First-principles data

formula  symmetry  system  theory  magnetic moment [μB per atom]
La3 Ni2 Rh1 Sn3  -  (10-10) thin film, ≈13-Å-thick layer with the outermost La substituted by Pr, indices in the ordered crystal's lattice basis  DFT (PBEsol)  0.26
Mg1 Ni5  -  (010) thin film, ~11 Å thick  DFT-LDA  0.36
Pd4Fe3Pt5Co4Ni4  I4mm  -  optPBE-vdW  0.98
Co2 Ir1 Ni1  No. 187  (11-20) surface, slab thickness = 5.2 Å  HSE03  1.55
GdNbO4  P2/c  -  HSE06 hybrid DFT  1.17
Cl6 Mn1 Tl1 V1  No. 149  (11-20) surface, slab thickness = 12.6 Å  HSE06 hybrid DFT  0.78
Hf2FeCu  Fm-3m  -  r2SCAN meta-GGA  0.08
double perovskite La2NiTiO6  -  (010) surface, slab thickness = 8.3 Å  r2SCAN+rVV10  0.20